Formula & Symmetry & Functional & Result \\
\hline
Ga12Ni6Ba & R-3m & r2SCAN & field gradient Vzz (Ba) 3.05 ×10²¹ V/m²; field gradient's asymmetry (Ba) 0.00; quadrupole coupling size (Ba) 17.4 MHz; highest NQR line (Ba) 8.69 MHz; field gradient Vzz (Ni) -1.08 ×10²¹ V/m²; field gradient's asymmetry (Ni) 0.72 \\
ZnRh5Sc2Si2 & P4/mbm & r2SCAN & energy of formation -0.98 eV per atom \\
Zr3Zn4 & I4/mmm & r2SCAN & interband ε2 (3 eV) 17; interband ε2 (5 eV) 9.0 \\
Ba20Ga5Rh7O44 & Pm & r2SCAN & energy of formation -2.27 eV per atom \\
Al2FeVHf2 & Amm2 & r2SCAN & plasma frequency 2.05 eV; rms Fermi velocity 2.00 ×10⁵ m/s; resistivity times mean free path 26.1 ×10⁻¹⁶ Ω m²; lowest plasma frequency 1.91 eV; highest plasma frequency 2.15 eV; resistivity times mean free path along best axis 24.3 ×10⁻¹⁶ Ω m² \\
AlGa2BaGe & Imm2 & r2SCAN & electrons per atom (filled shells, Ba 5p) 5.9; band centre from the Fermi level (filled shells, Ba 5p) -14.15 eV; electrons per atom (filled shells, Ga 4s) 1.2; band centre from the Fermi level (filled shells, Ga 4s) -6.66 eV; electrons per atom (filled shells, Ga 4p) 2.3; band centre from the Fermi level (filled shells, Ga 4p) -3.65 eV \\
AuIr3Y2Ge4 & P-4m2 & r2SCAN & electrons per atom (filled shells, Ge 4s) 1.4; band centre from the Fermi level (filled shells, Ge 4s) -9.63 eV; electrons per atom (filled shells, Ge 4p) 2.9; band centre from the Fermi level (filled shells, Ge 4p) -4.11 eV \\
Ni4NaS2 & Cmmm & r2SCAN & states at the Fermi level 0.45 per eV per atom \\
W2NbTa6 & C2/m & r2SCAN & permittivity at 633 nm (ε1) -0.54; permittivity at 633 nm (ε2) 16 \\
Y4GeCSb & Cmcm & r2SCAN & energy of formation -0.88 eV per atom \\
Ca3Sr2Sb4 & P2_1/c & r²SCAN+rVV10 & volume 31.8 Å³ per atom \\
Mg2CuF6 & Cmce & r²SCAN+U & net moment 0.11 μB per atom \\
Ga3Ti2 & P4/m & r2SCAN & resistivity times mean free path along worst axis 19.4 ×10⁻¹⁶ Ω m² \\
Y3FeAlS7 & P63 & r2SCAN & energy above hull 18 meV/atom; cohesive energy 5.29 eV/atom; density 3.87 g/cm³ \\
Y2C (diyttrium carbide) & Fd-3m & r2SCAN & magnetisation 0.080 T; spin polarisation at Fermi level 13 % \\
C14H32N2O8P2 & P-1 & r²SCAN+rVV10 & computed least direct gap 4.65 eV \\